Computed values

Task: estimate the HSE06 result for CsK2BiCl6 (space group C2/c).
Answer: calculated electronic band gap 4.8 eV

Q: What does r2SCAN give for Sr2Ag(BO3)2 (space group C2/m)?
A: The bulk/shear modulus ratio is 2.76, the P-wave velocity VP is 4.96 km/s, the vt is 2.45 km/s, the mean sound speed is 2.75 km/s, the ΘD is 352 K and the lower limit of lattice thermal conductivity is 1.0 W/(m·K).

Q: What does r2SCAN+rVV10 give for rhombohedral Ge₂VSe₄ (space group No. 166)?
A: The n(Ge 4s) per atom summed over filled states is 1.8, the centre of gravity of the occupied Ge 4s states with respect to the Fermi energy is -7.09 eV, the n(Ge 4p) per atom summed over filled states is 2.1, the n(V 3d) per atom summed over filled states is 3.7, the centre of gravity of the occupied V 3d states with respect to the Fermi energy is -1.70 eV and the n(Se 4p) per atom summed over filled states is 4.4.

Q: What does r2SCAN give for tetragonal CuPd₃Mg₂ (space group No. 123) (remark: elastically unstable)?
A: The density is 8.10 g cm⁻³.

Task: estimate the r2SCAN result for zeta-Sn₃Cu₁₀ (space group No. 176).
Answer: imaginary part of the interband dielectric function at 3 eV 14 and imaginary part of the interband dielectric function at 5 eV 7.1

Q: What does r2SCAN+U give for triclinic NaMnC₂O₆ (space group No. 2)?
A: The Néel temperature is 26 K, the MFA critical temperature Tc is 57 K, the Curie–Weiss θ is -5.9 K, the magnon bandwidth W is 11 meV and the maximum magnon velocity is 3.2 km/s.

Q: What does r2SCAN+U give for orthorhombic Mn₂BaO₃ (space group No. 71)?
A: The bulk/shear modulus ratio is 2.20, the P-wave velocity VP is 5.60 km/s, the vt is 2.98 km/s, the mean sound speed is 3.33 km/s, the ΘD is 409 K and the lower limit of lattice thermal conductivity is 1.1 W/(m·K).

Q: What does r2SCAN give for orthorhombic SnZn₂Ag₅ (space group No. 71)?
A: The imaginary part of the interband dielectric function at 3 eV is 6.5 and the imaginary part of the interband dielectric function at 5 eV is 3.6.

Task: estimate the HSE06 result for monoclinic C₆H₁₂N₂O₆P₂Zn₂ (space group No. 14).
Answer: calculated electronic band gap 7.1 eV

Task: estimate the HSE06 result for Ac2SiCl2 (space group P-3m1).
Answer: calculated electronic band gap 1.0 eV

Q: What does r2SCAN give for Sr2PtSn3 (space group Cm)?
A: The dNN(Pt–Sn) is 2.68 Å, the dNN(Sr–Pt) is 3.26 Å and the dNN(Sr–Sn) is 3.33 Å.

Task: estimate the r2SCAN result for ScMgCo (space group Cmcm).
Answer: average volume of scandium atoms by Bader partitioning 12.5 Å3, average volume of magnesium atoms by Bader partitioning 19.8 Å3 and average volume of cobalt atoms by Bader partitioning 24.3 Å3

Q: What does r2SCAN give for orthorhombic AlAuPd₁₄ (space group No. 38)?
A: The net spin moment is 0.2 μB per atom.

Task: estimate the r2SCAN+rVV10 shifted to the HSE06 gap result for AcPdBr (space group P-3m1).
Answer: calculated blueshift of the absorption onset from the bandgap 0.07 eV, E_onset (direct absorption, α = 10/μm) 0.84 eV, direct absorption coefficient at 589 nm 37 per μm and ideal solar cell efficiency for a 0.5 μm thick absorber with direct absorption only 22.8 %

Task: estimate the r2SCAN result for RbEu(SO4)2 (space group C2/c).
Answer: effective electron mass in the c direction 8.1 m_e and me* along b 15 m_e

Task: estimate the r2SCAN+rVV10 result for Cs2HgNbBr6 (space group R-3m).
Answer: calculated electronic band gap 0.3 eV